W2O3Cl4 [C2/m, monoclinic] by r2SCAN+D4 -> formation energy -1.66 eV atom⁻¹
TiFeRu2 [Fm-3m] by r2SCAN meta-GGA (remark: the magnetic order is undecided) -> magnetization M 1.03 μB/atom
BaPd3Al2 [P6/mmm, hexagonal] by r2SCAN meta-GGA -> volume per atom 19.3 Å3/atom
Fe3Se2S4 [P21/c], element: Fe by r2SCAN+U+V (U and V by linear response) -> highest r2SCAN+U+V on-site magnetic moment 0.00 μB